Calculated properties

crystal & space group & functional & volume [Å³ per atom] \\
\hline
Sr4CaS5 & I4/mmm & PBEsol & 25.8 \\
ordered Hf₀.₂₅Ti₀.₇₅O₂ & C222, no. 21 & r2SCAN+D3(BJ)-ATM & 12.0 \\